gaseous SiHBrI2, name: bromodiiodosilane | G0W0@ωB97X-D3(BJ)//ωB97X-D3(BJ) (remark: not checked against measurements) | binding energy of occupied level 9 (counted from the highest, with levels of like energy grouped): 21.4 eV | binding energy of occupied level 10 (counted from the highest, with levels of like energy grouped): 22.2 eV | binding energy of occupied level 11 (counted from the highest, with levels of like energy grouped): 24.8 eV